DFT results

Crystal  Case  Functional  Remark  Result
gas-phase reaction MoCl5 + SiH(NH2)3 → MoHCl4 + SiCl(NH2)3  second reactant: a molecular model of a hydride on nitride; surface modeled: silicon nitride  CCSD(T)//ωB97X-D3(BJ)  not checked against measurements  ΔH_rxn at 298 K -58.5 kJ/mol
gas-phase reaction CH3CHCCCH2 → CH2CHCCCH2 + H  -  r2SCAN-D4//PBE0-D3(BJ)  -  enthalpy of reaction at 298 K 307.0 kJ/mol
gas-phase reaction Mo(N(CH3)2)4 → Mo(N(CH3)2)3(CH3N) + CH3  -  ωB97M(2)//PBE0-D3(BJ)  not checked against measurements  enthalpy of reaction at 298 K 178.4 kJ/mol
the gas-phase reaction TiCp2Cl2 + NH3 → TiCpCl2(NH2) + CpH  -  ωB97M-V//PBE0-D3(BJ)  not checked against measurements  enthalpy of reaction at 298 K 37.0 kJ/mol; ΔG_rxn at 298 K and 1 bar 24 kJ/mol; ΔG_rxn at 500 K and 1 bar 15 kJ/mol; ΔG_rxn at 700 K and 1 bar 6 kJ/mol
homogeneous gas reaction in which AlF3 and SiH2Cl2 swap ligands to yield AlHF2 and SiHCl2F  -  PBE0-D3(BJ)//ωB97X-D3(BJ)  not checked against measurements  ΔH_rxn at 298 K 21.8 kJ/mol
gas-phase reaction Sn(OtBu)4 → Sn(OH)(OtBu)3 + Me2C=CH2  -  PBE0-D3(BJ)  not checked against measurements  enthalpy of reaction at 298 K 72.3 kJ/mol; reaction entropy at a temperature of 298 K and a pressure of 1 bar 211 J/(mol K)
gas-phase reaction Zr(tBu)4 → ZrH(tBu)3 + Me2C=CH2  -  ωB97M-V//PBE0-D3(BJ)  not checked against measurements  enthalpy of reaction at 298 K 88.0 kJ/mol; ΔG_rxn at 298 K and 1 bar 33 kJ/mol; ΔG_rxn at 500 K and 1 bar -6 kJ/mol; ΔG_rxn at 700 K and 1 bar -44 kJ/mol
the gas-phase ligand exchange Ga(CH3)3 + SiH2Cl2 → Ga(CH3)2Cl + SiH2ClCH3  -  CCSD(T)//ωB97X-D3(BJ)  not checked against measurements  ΔH_rxn at 298 K -61.1 kJ/mol
gas-phase reaction Ge(OMe)4 → GeH(OMe)3 + HCHO  -  ωB97M-V//PBE0-D3(BJ)  not checked against measurements  enthalpy of reaction at 298 K 127.2 kJ/mol; ΔG_rxn at 298 K and 1 bar 77 kJ/mol; ΔG_rxn at 500 K and 1 bar 41 kJ/mol; ΔG_rxn at 700 K and 1 bar 5 kJ/mol
gas-phase silylation Si(CH3)3(N(CH3)2) + SiH4 → CH3N(CH3)Si(CH3)2SiH3 + CH4  -  CCSD(T)//ωB97X-D3(BJ)  not checked against measurements  ΔH_rxn at 298 K 7.4 kJ/mol
the gas-phase reaction Al(N(CH3)2)2(CH3) → Al(N(CH3)2)2 + CH3  -  r2SCAN-D4//PBE0-D3(BJ)  not checked against measurements  enthalpy of reaction at 298 K 323.9 kJ/mol
gas-phase reaction Si(OMe)3(OEt) → Si(OH)(OMe)3 + C2H4  -  CCSD(T)//PBE0-D3(BJ)  not checked against measurements  enthalpy of reaction at 298 K 51.5 kJ/mol